Q: What does r2SCAN+rVV10 give for a surface Hf atom (bonded to 7 O, and to Cl of the adsorbate; 3.8 Å below the adsorbate-free surface's top heavy atom) beside intact adsorbed BCl3 on am-HfO2 with a surface F concentration of 6.7 at./nm² (θ = 0.84 nm⁻²) (remark: one small patch, and a learned potential made the glass; the surface is metastable, as it has a lower form)?
A: The minimum Hf–O bond length is 2.05 Å, the max. Hf-O bond distance is 2.29 Å and the substrate–adsorbate bond distance d(Hf–Cl) is 3.00 Å.